First-principles data

formula	case	theory	remark	result
CH$_{3}$CH$_{2}$CH$_{2}$CH$_{3}$* on Si-terminated TiSi$_{2}$(021) (C49 phase, cell with a < c < b)	-	detailed balance with unit sticking on r2SCAN+rVV10//rev-vdW-DF2	the same calculation in rev-vdW-DF2 missed its lab check on binding energies	log10(k$_{des}$/s⁻¹) at 200 °C 12.2; log10(k$_{des}$/s⁻¹) at 300 °C 12.7; log10(k$_{des}$/s⁻¹) at 400 °C 13.0
amorphous HfO$_{2}$ slab terminated by 6.7 F per nm²	MoF6 adsorbed, slab cell with a surface area of 1.19 nm²	transition-state theory on ωB97M-V//r2SCAN+rVV10	not checked against measurements; includes a rearrangement of the surface; one patch of a glass that a learned potential made; the slab has a lower form	Arrhenius activation energy of molecular desorption at 250 °C 1.60 eV; log10(k$_{des}$/s⁻¹) for molecular desorption at 150 °C -1.1; log10(k$_{des}$/s⁻¹) for molecular desorption at 250 °C 2.6; log10(k$_{des}$/s⁻¹) for molecular desorption at 350 °C 5.0; log10(k$_{des}$/s⁻¹) for molecular desorption at 450 °C 6.8
Cu(111) (clean surface)	H2 adsorbed on a full inhibitor layer of methanethiol (bound by MeSH → CH3S* + ½ H2; 6.1 per nm²), slab cell with a surface area of 1.48 nm²	optB88-vdW//r2SCAN+rVV10	r2SCAN+rVV10 missed its lab check on layers' densities and losses	adsorption energy for molecular (undissociated) adsorption, negative if favorable -0.07 eV
the gas-phase reaction Se(NiPr2)2 → Se(NHiPr)(NiPr2) + propene	-	ωB97M(2)//PBE0-D3(BJ)	not checked against measurements	enthalpy of reaction at 298 K 60.6 kJ mol⁻¹